[r²SCAN] Pb₄SnF₁₀ (space group R3̄m): calculated least direct gap with spin-orbit coupling = 3.55 eV
[r²SCAN] Mg₆NiCu₅ (space group Immm): states at the Fermi level = 0.33 per eV per atom